Relaxed structures from a DFT study of the hcp Ru(0001) / 3 atomic planes of N-terminated rock-salt TiN(111) / hcp Ru(0001) junction

They can include metastable forms and reference structures, such as a clean host or a free molecule. Learned potentials proposed many of the starting structures, and made any amorphous part.

One of the parted halves (Ru45), relaxed in r2SCAN with the first 18 atoms held:
45
Lattice="8.0479 0 0 -4.024 6.9697 0 0 0 36" pbc="T T F"
Ru 0 1.549 6.5
Ru 2.683 1.549 6.5
Ru 5.365 1.549 6.5
Ru -1.341 3.872 6.5
Ru 1.341 3.872 6.5
Ru 4.024 3.872 6.5
Ru -2.683 6.195 6.5
Ru 0 6.195 6.5
Ru 2.683 6.195 6.5
Ru 0 0 8.64
Ru 2.683 0 8.64
Ru 5.365 0 8.64
Ru -1.341 2.323 8.64
Ru 1.341 2.323 8.64
Ru 4.024 2.323 8.64
Ru -2.683 4.646 8.64
Ru 0 4.646 8.64
Ru 2.683 4.646 8.64
Ru 0 1.554 10.78
Ru 2.682 1.554 10.78
Ru 5.365 1.554 10.78
Ru -1.341 3.877 10.78
Ru 1.341 3.877 10.78
Ru 4.024 3.877 10.78
Ru -2.683 6.2 10.78
Ru 0 6.2 10.78
Ru 2.682 6.2 10.78
Ru 0 0.001 12.935
Ru 2.682 0.001 12.935
Ru 5.365 0.001 12.935
Ru -1.341 2.324 12.935
Ru 1.341 2.324 12.935
Ru 4.024 2.324 12.936
Ru -2.683 4.647 12.935
Ru 0 4.647 12.935
Ru 2.682 4.647 12.936
Ru 0 1.551 14.998
Ru 2.683 1.551 14.999
Ru 5.365 1.551 14.998
Ru -1.341 3.874 14.999
Ru 1.341 3.874 14.998
Ru 4.024 3.874 14.999
Ru -2.683 6.197 14.998
Ru 0 6.198 14.998
Ru 2.682 6.197 14.999

One of the parted halves (N14Ru45Ti7), relaxed in r2SCAN with the first 18 atoms held:
66
Lattice="8.0479 0 0 -4.024 6.9697 0 0 0 36" pbc="T T F"
Ru -0.963 1.994 27.105
Ru 1.72 1.994 27.105
Ru 4.403 1.994 27.105
Ru -2.304 4.318 27.105
Ru 0.379 4.318 27.105
Ru 3.061 4.318 27.105
Ru -3.645 6.641 27.105
Ru -0.963 6.641 27.105
Ru 1.72 6.641 27.105
Ru 0.379 1.22 29.245
Ru 3.061 1.22 29.245
Ru 5.744 1.22 29.245
Ru -0.963 3.543 29.245
Ru 1.72 3.543 29.245
Ru 4.403 3.543 29.245
Ru -2.304 5.866 29.245
Ru 0.379 5.866 29.245
Ru 3.061 5.866 29.245
N 7.089 0.455 16.3
N 4.107 1.47 16.929
N 1.408 2.528 16.932
N 3.675 4.338 16.935
N -1.548 3.499 17.03
N 0.72 5.393 17.03
N -2.052 6.409 17.027
Ti 5.44 0.157 17.205
Ti -0.395 2.028 17.215
Ti 4.146 6.149 17.212
Ti 2.435 1.135 17.763
Ti 4.799 3.055 17.765
Ti 1.954 4.142 17.764
Ti -0.961 5.1 17.87
N 0.406 1.047 18.777
N 5.884 1.331 18.777
N 2.902 5.94 18.781
N 3.063 2.775 19.247
N -2.38 4.325 19.467
N 0.418 4.254 19.466
N -0.921 6.714 19.467
Ru 0.363 1.172 20.578
Ru 5.797 1.237 20.575
Ru 3.024 5.91 20.577
Ru 3.072 1.292 20.704
Ru -0.962 3.516 20.68
Ru 1.772 3.506 20.707
Ru 4.343 3.524 20.707
Ru -2.33 5.889 20.68
Ru 0.407 5.887 20.679
Ru -0.958 1.991 22.801
Ru 1.712 1.99 22.834
Ru 4.412 1.993 22.835
Ru -2.292 4.331 22.845
Ru 0.364 4.325 22.845
Ru 3.06 4.331 22.838
Ru -3.653 6.644 22.804
Ru -0.959 6.629 22.845
Ru 1.724 6.652 22.805
Ru 0.372 1.22 24.989
Ru 3.062 1.219 24.952
Ru 5.751 1.22 24.989
Ru -0.963 3.541 24.992
Ru 1.716 3.549 24.952
Ru 4.407 3.551 24.952
Ru -2.308 5.874 24.993
Ru 0.383 5.874 24.994
Ru 3.061 5.879 24.988
